| Formula | Case | Theory | Remark | Areal density of contacts from the film's Hf to the electrode's Ru [per nm²] | Shortest length of contacts from the film's Hf to the electrode's Ru [Å] | Mean length of contacts from the film's Hf to the electrode's Ru [Å] |
|---|---|---|---|---|---|---|
| shorted FeCAP made of (001)-oriented Pca21 Hf$_{0.5}$Zr$_{0.5}$O$_{2}$ and (100)-oriented, oxygen-terminated RuO$_{2}$ electrodes | 8 cation planes thick, ordered alloy, rutile RuO2 strained to fit the film, abrupt single-domain model, polarization counted from cubic fluorite, with 1/2 H added for each outermost cation at its top interface, polarized away from the top interface, at the interface that the polarization points away from | r²SCAN+rVV10 | not checked against measurements; the film reconstructed here | 6.3 | 3.04 | 3.26 |
| MFM capacitor at V = 0 (film: Pca21 Hf$_{0.5}$Zr$_{0.5}$O$_{2}$ (111), both electrodes: Ru (0001)) | 6 cation planes thick, ordered alloy, hcp Ru strained to fit the film, abrupt single-domain model, polarization counted from cubic fluorite, with In in place of all the outermost cations and 1/2 O removed for each outermost cation at its top interface, polarized toward the top interface, at the interface that the polarization points away from | r²SCAN+rVV10 | not checked against measurements | 15.5 | 3.01 | 3.44 |